| crystal | space group | system | theory | remark | result |
|---|---|---|---|---|---|
| intermetallic Zr5Mo | P-1 | - | HSE06 | - | average volume per atom 21.9 A^3/atom |
| intermetallic Cu8GaAl2 | P-1 | - | PBEsol | doubtful: it relaxed to a cell whose proportions differ from the given one's by over 8% | incompressibility 149 GPa |
| Ge2N2O | Cm | Li substituting for Ge, 1 in 12 | HSE06 | - | theoretical maximum gap around the Fermi energy 1.792 eV; theoretical occupied-unoccupied gap 1.737 eV; total spin moment per cell 3 μB; highest spin moment of any atom 0.698 μB |
| TaMo2S3Se3 | Cm | two-dimensional crystal, 2 layers | r²SCAN+rVV10 | - | theoretical bandgap 0.00 eV |